[GGA-PBEsol] tin silicide (Sn2Si5) (R3m), Sb_{Sn} defect (site 1 of 4), 1 in every 12 substituted: DOS within ~0.4 eV of EF = 0.168 states/eV per atom